Calculated properties

tetragonal O8SiWY2 (I-4) | LDA+U | calculated bandgap: 2.86 eV
monoclinic BaBiF6 (C2/m) | r²SCAN+D3(BJ) | calculated bandgap: 0.00 eV
AuInSn4 (I-4m2) | DFT-r2SCAN | calculated bandgap: 0.00 eV
tetragonal AgNaO4PTl (I-4), constrained to the KNaTlPO4 lattice | DFT-HSE06 | calculated bandgap: 3.84 eV
trigonal CdO6TeTi (P-31m) | DFT-PBEsol | calculated bandgap: 0.00 eV
trigonal CMg2NTi4 (P-3m1), -2% strain applied along the [0001] axis | DFT-r2SCAN | calculated bandgap: 0.00 eV
tetragonal CoNi (P4/nmm) | HISS | calculated bandgap: 0.00 eV
tetragonal Ba4CaO5 (I4/m) | B1WC | calculated bandgap: 3.44 eV